{"compound": "TiN(100) (bare) vs. a-Si3N4 (NH2: 4.3 nm⁻², NH: 4.3 nm⁻²)", "system": "initial uptake of bis(N,N'-diisopropylacetamidinato)manganese with no inhibitor, precursor partial pressure 10 Pa", "method": "transition-state theory on rev-vdW-DF2//r2SCAN+rVV10 (no better than guessing on published processes)", "remark": "this method missed its lab check on sticking probabilities; first steps on ideal surfaces, not a film's selectivity; one patch of a glass that a learned potential made; the slab has a lower form; this approach missed its lab check on selectivity; uptake on Si3N4 may be too high; uptake on TiN(100) may be too high", "decimal log of the ratio of uptake rates on TiN(100) and on Si3N4 at 150 °C": 2.9, "decimal log of the ratio of uptake rates on TiN(100) and on Si3N4 at 250 °C": 2.6}